Computed values

formula, space group, system, theory, remark, result
CdHg₂ZnTe₄, No. 6, -, PET-OMAD-S+D3(BJ) (machine-learned potential), -, transverse acoustic velocity vT in polycrystalline form 1.380 km s⁻¹; Debye temperature (elastic) 146.7 K
In₃SbSe₂, No. 71, at a pressure of 0.5 GPa, r2SCAN, -, DOS within ~0.2 eV of EF 0.271 states/eV per atom
potassium lanthanum sulfide, No. 166, +3% axial strain along [11̄00] at fixed cross-section, HSE06, without LO-TO splitting, highest-frequency Γ mode without LO–TO splitting 237 cm⁻¹
Pb₅S₂Se₂Te, No. 160, -, AM05, -, average volume per atom 28 Å3/atom